Q: What does HSE06 give for CaLaAg2 (Fm-3m)?
A: The lowest zone-center optical phonon frequency (negative if imaginary) is 55.72 cm⁻¹.

Q: What does r2SCAN+D4 give for Ba<sub>2</sub>CaSiO<sub>5</sub> (#111)?
A: The CBM effective mass is 0.43 m_e.

Q: What does r2SCAN give for LaLiSTe (#166)?
A: The lowest zone-center optical phonon frequency (negative if imaginary) is 53.20 cm⁻¹.

Q: What does HSE06 give for Cu2InAlS2Se2 (P1)?
A: The lattice parameter a is 5.587 angstrom, the b-axis lattice constant is 5.590 angstrom, the lattice parameter c is 6.793 angstrom, the crystal density is 4.706 g/cm3 and the average nearest-neighbor distance ⟨d<sub>NN</sub>⟩ is 2.346 angstrom.

Q: What does LDA give for Mo4Sn3PbO16 (R3) (remark: doubtful)?
A: The CBM effective mass is 4.66 m_e.

Q: What does PET-MAD-S 1.6 (machine-learned potential) give for Zr6AgIn (Pm-3)?
A: The lowest zone-center optical phonon frequency (negative if imaginary) is 91.12 cm⁻¹.

Task: estimate the PBEsol result for In<sub>2</sub>Al<sub>2</sub>PBi<sub>3</sub> (#115).
Answer: G<sub>VRH</sub> 20.21 GPa, Young's modulus (Voigt–Reuss–Hill average) 52.73 GPa, single-crystal elastic constant C11 74.56 GPa, single-crystal elastic constant C12 25.66 GPa, single-crystal elastic constant C13 35.12 GPa and single-crystal elastic constant C33 64.30 GPa

Q: What does rVV10 give for W<sub>2</sub>InGaO<sub>8</sub> (tungsten indium gallium oxide) (#44) (remark: doubtful: a missing or small moment may come from starting with too little spin, or none)?
A: The DOS within ~0.4 eV of E<sub>F</sub> is 0.449 states/eV per atom.

Task: estimate the HISS result for zinc aluminum selenide (#121) (biaxially strained by +2% in the (110) plane) (remark: without LO-TO splitting).
Answer: highest optical phonon frequency at Γ 416 cm⁻¹

Q: What does HSE06 give for CsNaLi<sub>4</sub>AsP (#25)?
A: The average volume per atom is 23.2 Å3/atom.

Task: estimate the PBEsol result for CdHgSeTe (Pm).
Answer: B<sub>0</sub> 46 GPa

Q: What does MS-PBEl give for C54 titanium digermanide?
A: The DOS within ~0.2 eV of E<sub>F</sub> is 0.350 states/eV per atom.

Q: What does HSE06 give for LiNi<sub>4</sub>Sb (lithium nickel antimonide) (#216) (remark: doubtful: it includes the strain energy of another functional's geometry)?
A: The formation energy per atom is -0.03 eV/atom.

Task: estimate the HSE06 result for vanadium dioxide(R) (at 5 gigapascals).
Answer: lowest zone-center optical phonon frequency (negative if imaginary) -185.8 cm⁻¹

Q: What does r2SCAN-L give for YAlN<sub>2</sub> (yttrium aluminum nitride) (#10)?
A: The average volume per atom is 11.6 Å3/atom.

Task: estimate the HSE06 result for MgAgAl4 (C2/m) (+1.6% biaxial strain in the (001) plane).
Answer: DOS within ~0.2 eV of E<sub>F</sub> 0.283 states/eV per atom and ⟨σ<sub>∥</sub>⟩ (tension positive) 1.523 GPa